Calculated properties

Crystal  Case  Theory  Remark  Result
reaction Ru(hfac)2(CO)2* → Ru(CF3C(O)CC(CF3)O)(hfac)(CO)2* + H* on Ru(0001) precovered with 13.2 Al per nm²  1.59 nm² cell, hfac: hexafluoroacetylacetonate  harmonic transition-state theory on rev-vdW-DF2  this method missed its lab check on clean surfaces' barriers; the barrier may be too high, as the path starts above the reactants' lowest state; the surface itself rearranges; the layer rearranges into a higher form than its reference, and a lower one may exist; the search may have missed a lower arrangement of the layer; may be too fast, as any rise to the separated fragments isn't counted  log10 γ at 300 °C, γ = reaction probability per gas-surface collision 0.0
reaction Rh(C2H4)2(acac)* → Rh(C2H4)(acac)* + C2H4* on Rh(111) precovered with 11.4 Al per nm²  1.57 nm² cell, acac: acetylacetonate  harmonic transition-state theory on optB88-vdW//rev-vdW-DF2  the same calculation in rev-vdW-DF2 missed its lab check on clean surfaces' barriers; the layer has a lower arrangement that the search missed; the barrier may be far too high, as the path may not begin at the reactant's lowest pose; the surface itself rearranges; the search may have missed a lower arrangement of the layer; may be too fast, as any rise to the separated fragments isn't counted  log10 γ at 300 °C, γ = reaction probability per gas-surface collision 0.0
HCHO* → HCO* + H* on Cp-precovered Ir(111) (1.9 Cp/nm²)  1.61 nm² of surface per periodic cell  harmonic transition-state theory on r2SCAN+rVV10//rev-vdW-DF2  the same calculation in rev-vdW-DF2 missed its lab check on clean surfaces' barriers; the layer has a lower arrangement that the search missed; any barrier to entering the layer is left out; the saddle is mainly another motion than the bond's breaking  log10 γ (reaction probability per gas-phase collision with the surface, no blocking by the layer, 300 °C) 0.0
loss of one H atom from adsorbed (CH$_{3}$)$_{3}$CNH$_{2}$ to the Mo(110) surface, leaving CH$_{3}$C(CH$_{2}$)(CH$_{3}$)NH$_{2}$* and H*, at a chlorine precoverage of 8.0 atoms per nm²  1.12 nm² of surface per periodic cell  harmonic transition-state theory on rev-vdW-DF2  this method missed its lab check on clean surfaces' barriers; the barrier may be too high, as the path starts above the reactants' lowest state; may be too fast, as any rise to the separated fragments isn't counted  log10 γ (reaction probability per gas-phase collision with the surface, no blocking by the layer, 300 °C) -14.0